DFT results

formula, space group, system, method, remark, result
trirutile MgBi2O6, -, -0.5% equibiaxial strain in (001), DFT (PBEsol), doubtful, frequency of the lowest Γ-point optical mode (negative values denote imaginary frequencies) 65.10 cm^-1
intermetallic Mo4W5, No. 164, "[1-100], [0001] shear strain component = +4.5%", TM, -, density of states N(E) averaged over approximately EF ± 0.2 eV 0.504 states/eV per atom; σ_shear 7.219 GPa
β-hafnium molybdate, No. 15, "+3% [100] uniaxial strain, lateral dimensions fixed", PET-OMat-S (machine-learned potential), without LO-TO splitting, highest optical phonon frequency at Γ 943 cm^-1
potassium barium antimonide (KBaSb), No. 129, -, PET-OMat-S (machine-learned potential), -, formation energy -0.70 eV atom⁻¹